formula	system	theory	remark	result
substrate-free HfO2 film with a thickness of 6 cation layers, cut parallel to the (010) plane of the polar Pca21 crystal	polar axis ∥ c, 2 O removed and 2 NH put in instead at each surface of a 26 Å² cell	r2SCAN+rVV10	not checked against measurements	surface stress f along the 5.04 Å cell axis (f > 0 for tension) -0.83 N/m; surface stress τ transverse to the 5.04 Å unit-cell edge (τ > 0 tensile) 1.37 N/m; magnitude of the surface shear stress along the 5.04 Å cell edge 0.04 N/m
a-InGaZnO4 (cooling rate 270 K/ps)	O atom (bonded to 2 In and 1 Zn; 3.66 Å from the defect) at an O vacancy holding one H (charge -1; as H on metal; the missing O was bonded to 2 In and 1 Ga; nearest metals Zn at 1.5 Å, In at 1.9 Å, Zn at 2.1 Å, Zn at 2.6 Å and Ga at 3.0 Å)	r2SCAN meta-GGA	such values missed their lab check; a learned potential made the glass; metals trap two of the electrons, and in HSE06 such forms are almost never as stable as charge +1; includes a lasting rearrangement of the glass	¹⁷O QCC (C_Q) 4.99 MHz; ηQ 0.48
amorphous SiO2 with 4.1 OH per nm²	band of the Si-I stretch of I bonded to Si (mixed with the skeletal bend at SiH2 bonded to I and O; one mode per cell) at the reacting site after the step O-H* + SiH2I2 → O-SiH2I* + HI, 1.5 nm² cell	r2SCAN+rVV10	such values missed their lab check in r2SCAN+rVV10; one small patch, and a learned potential made the glass; the product may have lower forms; less sure, as it couples to atoms that were held	harmonic vibrational frequency 361 cm^-1; harmonic frequency of the deuterated isotopologue (D replacing H) 349 cm^-1
otherwise H-covered Si(110)	band of the Si-H stretch of SiH3 bonded to Si (one mode per cell) at the reacting site before the step SiH3* → SiH* + H2(g) (at two bonded surface atoms (Si-SiH3 and Si-H)), 1.3 nm² cell	rev-vdW-DF2	-	harmonic vibrational frequency 2175 cm^-1
nitrogen at the Σ9 (114)[1-10] symmetric tilt grain boundary in bcc molybdenum	one solute per 0.84 nm² of boundary area	DFT (PBEsol)	the same calculation in r2SCAN missed its lab check	solute trapping energy at the most stable trap site relative to an interstitial site in bulk Mo, negative if trapped -2.26 eV
clean Ru(0001) surface	tetrakis(dimethylamido)titanium adsorbed on a full inhibitor layer of bis(dimethylamino)dimethylsilane (bound by SiMe2(NMe2)2 → SiC6H17N2* + ½ H2; 1.9 per nm²), less one molecule per cell,, A = 1.57 nm² per cell	transition-state theory on optB88-vdW//r2SCAN+rVV10	not checked against measurements; it binds more strongly between the inhibitors; rates may be too high at low temperature; with estimated vibrations	activation energy for molecular desorption from the Arrhenius equation at 250 °C 1.21 eV; log10 of the molecular desorption rate constant in s⁻¹ at 150 °C 4.4; log10 of the molecular desorption rate constant in s⁻¹ at 250 °C 7.2; log10 of the molecular desorption rate constant in s⁻¹ at 350 °C 9.0
polar orthorhombic (Pca21) Hf0.5Zr0.5O2 with Ge on 6.25% of the cation sites	film orientation (001), -2% biaxial strain, Hf15Zr15Ge2O64 simulation cell, one quasi-random structure	r2SCAN+rVV10	-	mean BEC of Ge 4.44 e; mean BEC of Hf 5.24 e; mean BEC of Zr 5.32 e; mean BEC of O -2.61 e